Calculated properties

r²SCAN+DMFT on the frontier bands at 600 K, paramagnetic run on orthorhombic CaVO3, bands: r2scan, kelvin: 600 finished: E_g from paramagnetic frontier-band DMFT = 0.0 eV